We ran DFT (r2SCAN) on a neutral nitrogen vacancy in Ca2GeLaN in No. 123 and found that its M_tot(with vacancy) − M_tot(pristine) is 0.00 μB. When interstitial He in Y3IrO in Cmcm is calculated with DFT (r2SCAN), the binding energy for single-He insertion is -1.68 eV, the effective volume of one added helium atom is 14.2 Å3 and the change in total cell magnetisation on addition of one helium atom is 0.00 μB.